Calculated properties

## Si(100)-(2×1):H with one H per dimer atom versus amorphous SiO$_2$ with 4.1 OH nm⁻², initial uptake of PH3 with no inhibitor, at 10 Pa precursor
transition-state theory on optB88-vdW//r2SCAN+rVV10 (no better than guessing on published processes) results
remark: r2SCAN+rVV10 missed its lab check on sticking probabilities; first steps on ideal surfaces, not a film's selectivity; one patch of a glass that a learned potential made; the limits are for a further step that takes 1 s or no time; the slab has a lower form; this approach missed its lab check on selectivity
lower limit on log10 of the uptake rate on H-terminated Si normalized to that on SiO$_2$ at 400 °C: 4.1
lower limit on log10 of the uptake rate on H-terminated Si normalized to that on SiO$_2$ at 500 °C: 2.1
lower limit on log10 of the uptake rate on H-terminated Si normalized to that on SiO$_2$ at 600 °C: 0.5
log₁₀ of the H-terminated Si to SiO$_2$ uptake-rate ratio at 400 °C (upper limit): 8.0
log₁₀ of the H-terminated Si to SiO$_2$ uptake-rate ratio at 500 °C (upper limit): 7.5
log₁₀ of the H-terminated Si to SiO$_2$ uptake-rate ratio at 600 °C (upper limit): 6.7